[DFT (PBEsol)] Bi2S2Se, As substituting for Se in a sheet, 1 in 7: ΔE_sub = 1.83 eV
[r2SCAN meta-GGA] orthorhombic HfPdSi [#62], Nb_Hf defect, 1/8 substitution: ΔE_sub = 0.85 eV